CeThO4 [P63mc], (10-11) surface | r²SCAN+rVV10 (remark: may be polar) | γ_surf: 1.78 J m-2
orthorhombic Al8As6S3 [Cmc2_1], (150) facet | r²SCAN+rVV10 | γ_surf: 0.81 J m-2
orthorhombic intermetallic LaPrNi8Ru2 [Pmmm], (110) facet | r2SCAN meta-GGA | γ_surf: 1.81 J m-2
Mo6C5 [P63/mmc], (10-11) surface | r2SCAN meta-GGA | γ_surf: 3.23 J m-2
trigonal holmium copper zinc oxide HoCuZn2O4 [P-3m1], (11-21) facet | r2SCAN meta-GGA | γ_surf: 1.13 J m-2
rhombohedral MgSeTeZn [R3m], (10-14) facet | r2SCAN meta-GGA | γ_surf: 0.58 J m-2
orthorhombic intermetallic Lu2RuAl [Amm2], (010) facet | r2SCAN meta-GGA | γ_surf: 1.22 J m-2
InGaI3 [P21/c], (001) surface | r²SCAN+rVV10 | γ_surf: 0.17 J m-2
rhombohedral Be2O4Si [R-3], (11-20) facet | r2SCAN meta-GGA | γ_surf: 1.79 J m-2
AgBiCu15Ga8Al7Te32 [P1], (1-10) surface | r2SCAN meta-GGA | γ_surf: 0.33 J m-2
monoclinic GePt2Si [P2_1/m], (001) facet | DFT (PBEsol) | γ_surf: 1.10 J m-2
ZnNi4O8 [R-3m], (01-15) surface | r2SCAN meta-GGA | γ_surf: 1.04 J m-2